V_O defect in the interface region of a-ZrO<sub>2</sub> on a-SiO<sub>2</sub>, 4.0 Å from interface 2 in a-ZrO<sub>2</sub>, coordinated by 3 Zr by HSE06 hybrid DFT (remark: one site in one model; a nearby site is lower; a lower state of another sort isn't counted; a lower structure may be missing; this method missed its lab check) -> transition level above valence band of amorphous ZrO2 (+2/+1) 2.99 eV, transition level below conduction band of amorphous ZrO2 (+2/+1) 2.07 eV, transition level above valence band of amorphous SiO2 (+2/+1) 3.52 eV, transition level below conduction band of amorphous SiO2 (+2/+1) 3.96 eV
O_i near the a-ZrO<sub>2</sub>/a-Al<sub>2</sub>O<sub>3</sub> interface, in amorphous Al<sub>2</sub>O<sub>3</sub>, 2.6 Å away from interface 2, relaxed coordination 2 × Al + 1 × O in charge state +2 and 3 × Al in charge state -2 by TASK (remark: one site in one model; a metastable level in HSE06; the defect moves or rebonds away from this site; not converged with the cell's size; its depth differs with its charge; the same calculation in HSE06 missed its lab check) -> transition level above valence band of amorphous ZrO2 (-1/-2) 1.15 eV